First-principles data

Within DFT (PBE), the (010) surface of HfZr2CN2 (Imm2) (4.6 Å film) is found to have a density of states N(E) averaged over approximately E_F ± 0.2 eV of 0.461 states/eV per atom.
An isolated sheet of NbSeTe (P6_3mc) (3-layer) was studied in SCAN, where its density of states N(E) averaged over approximately E_F ± 0.2 eV equals 0.957 states/eV per atom.
Within PW91, the tetragonal Si2W(001) surface (I4/mmm) (film thickness 7.9 Å) is found to have a density of states N(E) averaged over approximately E_F ± 0.2 eV of 0.614 states/eV per atom.
the As2Cu3Pd(001) surface (P-4m2) (film thickness 11.8 Å) was studied in DFT-LDA, where its density of states N(E) averaged over approximately E_F ± 0.2 eV equals 0.454 states/eV per atom.
Au3In2Sb5 (R3m) was studied in DFT (PBEsol), where its density of states N(E) averaged over approximately E_F ± 0.2 eV equals 0.591 states/eV per atom.
The (001) surface of BaSi (Cmcm) (10.2 Å film) was studied in DFT (PBEsol), where its density of states N(E) averaged over approximately E_F ± 0.2 eV equals 0.764 states/eV per atom.
AgCu3Pt2 (Amm2) was studied in r2SCAN meta-GGA, where its density of states N(E) averaged over approximately E_F ± 0.2 eV equals 0.331 states/eV per atom.
Within PBE+rVV10L, a (100)-cut slab of NbTa (~10 Å slab cut parallel to the {100} planes of the cubic parent structure) is found to have a density of states N(E) averaged over approximately E_F ± 0.2 eV of 0.892 states/eV per atom.
Within WC, the AuNiPdSn(11-20) surface (P3m1) (film thickness 4.0 Å) (remark: doubtful) is found to have a density of states N(E) averaged over approximately E_F ± 0.2 eV of 0.663 states/eV per atom.
the L12 Fe3Pd(111) surface (film thickness 6.5 Å) was studied in revPBE, where its density of states N(E) averaged over approximately E_F ± 0.2 eV equals 1.367 states/eV per atom, its spin polarization P close to the Fermi level equals -67.83 % and its largest local magnetic moment (spin contribution) equals 2.923 Bohr magnetons.
Within DFT (PBE), a (001)-cut slab of W (approx. thickness 14 Å, Nb instead of the outermost W) is found to have a density of states N(E) averaged over approximately E_F ± 0.2 eV of 0.906 states/eV per atom.
Within DFT (PBE), the C4NbZr3(11-20) surface (R-3m) (film thickness 8.2 Å) is found to have a density of states N(E) averaged over approximately E_F ± 0.2 eV of 0.314 states/eV per atom.